Simulation summary

## α-cristobalite SiO2(101) with 4.9 single silanols per nm², gain peak (mostly the symmetric C-H stretch of CH3 bonded to O) in the infrared difference spectrum (after less before, reacting groups only, field normal to the surface, 20 cm-1 line width) of the step O-H* + SiPh(OMe)3 → O-SiPh(OMe)2* + MeOH, 1.6 nm² cell
r2SCAN+rVV10 results
remark: not checked against measurements; the product may have lower forms
IR intensity gained per cell (single-line equivalent at equal height): 26 km/mol

## solid-to-gas transition of ZnCl2, framework structure, space group Pna21, 4 formula units per primitive cell
PBE0-D4//rev-vdW-DF2 results
remark: the same calculation in rev-vdW-DF2 missed its lab check on differences between like compounds
electronic sublimation energy (no vibrational corrections): 146.5 kJ mol⁻¹
molar sublimation enthalpy Δ_subH_m(298 K): 143.0 kJ mol⁻¹
DFT-D4 dispersion term in the electronic sublimation energy: 49.4 kJ mol⁻¹

## pristine Ru(0001), reaction Hf(NMe2)4 → C8H23HfN4* + H* (by C-H scission; Hf(NMe2)4 = tetrakis(dimethylamido)hafnium) at a full inhibitor layer of butanethiol (bound by BuSH → C4H9S* + ½ H2; 5.7 per nm²), 1.57 nm² surface unit cell
rev-vdW-DF2//r2SCAN+rVV10 results
remark: not checked against measurements; a surface atom is drawn up, over an unknown barrier; from a constrained structure, not a true saddle
transition-state energy relative to the separated reactants: 4.79 eV
surface reaction barrier starting from the adsorbed state: 5.28 eV
shift of the transition-state energy by the inhibitor, inhibited less uninhibited surface, each at its best site: 7.63 eV

## gaseous BMe2(NMe2), name: (dimethylamino)dimethylborane
r2SCAN-D4//ωB97X-D3(BJ) results
remark: this method's mean absolute error is over its lab check's limit
vertical ionization energy: 8.71 eV

## SiMe3(OEt) adsorbed on bare β-Mo2N(001), undissociated, 0.69 molecules/nm²
vdW-DF2 results
remark: the same calculation in r2SCAN+rVV10 missed its lab check; the surface is metastable, as it has a lower form
adsorption energy E_ads (negative = exothermic): -0.84 eV

## Zr4Al3 (P6/mmm), native Zr interstitial
DFT (r2SCAN) results
remark: not checked against measurements; its lowest form is Zr on Al's site plus Al interstitial; a lower path may exist
activation volume of migration along the c axis: 1.3 Å3
harmonic TST attempt frequency (Vineyard) for hops along c: 15 THz
magnitude of the imaginary frequency at the saddle point along c: 2.0 THz

## clean monoclinic WO3(001), ordered monolayer of the carboxylic acid C12H24O3 (R-COOH → RCOO* + H*, R = 11-hydroxyundecyl, H* on a surface anion)
r2SCAN+rVV10 on rev-vdW-DF2 geometries results
remark: not checked against measurements; a small difference, which magnifies errors; at one density or more, protons moved, so the layer isn't quite the equation's product
energy change per molecule added on taking the packing density from 1.84 to 3.69 per nm² (negative if energy is released): -2.4 eV

## TaNCl3* → TaCl3* + N* on ε-TaN(10-11) (N-terminated)
optB88-vdW//rev-vdW-DF2 results
remark: this method puts whole depositions too far uphill
ΔEr (each adsorbed species calculated separately): 0.89 eV

## gas-phase dissociative ionization e⁻ + NiCp → Ni⁺ + Cp + 2 e⁻
B2GP-PLYP-D3(BJ)//ωB97X-D3(BJ) results
remark: not checked against measurements
0 K thermochemical limit for the reaction: 10.54 eV

## the gas-phase dissociation CF3C≡CH⁻ → CF3 + C2H⁻, parent molecule: 3,3,3-trifluoropropyne
ωB97M-V//ωB97X-D3(BJ) results
remark: not checked against measurements; the ion is at best metastable
0 K dissociation energy: 2.24 eV

## amorphous Ga-Zn oxide (Ga:Zn = 1:1), O atom (bonded to 2 Ga at 1.80 to 1.81 Å), defect-free, quenched sample 1
LAK on r2SCAN geometries results
remark: such values missed their lab check; a learned potential made the glass; the sign means little, as η is near 1
¹⁷O quadrupole coupling constant (C_Q): 3.94 MHz

## θ-CuAl2 symmetric tilt grain boundary (112)[1-10] with substitutional Ti on Al sites, solute coverage of 1.21 nm⁻²
LAK + Landauer transport results
remark: the same calculation in r2SCAN missed its lab check on pure metals' clean boundaries; may include another fault beside the boundary; a lower structure may exist; may not be converged
impurity-induced excess boundary resistance (resistance × area): 0.237 fΩ m²
area-normalized resistance: 0.849 fΩ m²
mean electron reflectivity: 45.3 %
Landauer G/A: 0.5332 ×10¹⁵ S/m²

## BaMg2Sn2 (P4/nmm), r2SCAN structure
hybrid DFT (HSE06) results
average carrier speed at the Fermi level: 10.3 ×10⁵ m/s

## clean m-HfO2(-111), reaction Hf(OCH3)3* + CH3OH(g) → Hf(OCH3)4* + H* (on O) at a top Hf atom (originally bonded to 6 O), surface unit cell of 1.31 nm²
HSE06-D3(BJ)//r2SCAN+rVV10 results
remark: not checked against measurements; a state may be metastable
reaction energy of the ligand's uptake: -0.84 eV

## Mg_W in free-standing monolayer 2H-WS2
dielectric-dependent range-separated hybrid r2SCAN results
highest accessible stable charge state q: 1 e
minimum stable charge state: -2 e

## TiN (Fm-3m), lithium impurity atoms dissolved, chemical potentials bounded by the elemental phases or spontaneous vacancy formation, competing compounds not considered
PBEsol on r2SCAN geometries results
remark: the same calculation in r2SCAN missed its lab check
Q (V_Ti mechanism, equilibrium, Ti-rich, from the most stable site): 6.04 eV
equilibrium activation energy for diffusion by the Ti vacancy mechanism, relative to its most stable site (N-rich limit): 3.50 eV